DFT results

| crystal | case | theory | remark | core-level Ru 3d5/2 binding energy (from the Fermi level, calibrated to one measured line) [eV] | core-level Ru 3d5/2 binding-energy shift (relative to the substrate's own line) [eV] |
|---|---|---|---|---|---|
| Ru(0001)-(2×2) with 0.25 ML of O in hcp sites | surface Ru atom (bonded to H and 9 Ru, and to Ru of the adsorbate; 1.2 Å below the adsorbate-free surface's top heavy atom) beside intact adsorbed (benzene)(1,3-cyclohexadiene)ruthenium, adsorbed at a surface density of 0.99 × 10¹⁴ per cm² | RPBE ΔSCF on r2SCAN+rVV10 geometries | its lab check passed, but had no case like this; partly dissociated, with a bond stretched by over 18%; at best metastable, as a reacted form is lower | 279.54 | -0.46 |